transition-state theory on rev-vdW-DF2//r2SCAN+rVV10 (no better than guessing on published processes) gives the initial uptake of MoOCl4 with no inhibitor on bare Mo(110) versus α-cristobalite SiO2(101) with 4.9 single silanols per nm² (precursor at 10 Pa) (remark: this method missed its lab check on sticking probabilities; first steps on ideal surfaces, not a film's selectivity; this approach missed its lab check on selectivity; uptake on Mo(110) may be too high; uptake on hydroxylated cristobalite may be too low) a log10 of the uptake rate on Mo(110) over that on hydroxylated cristobalite (550 °C) of 4.1.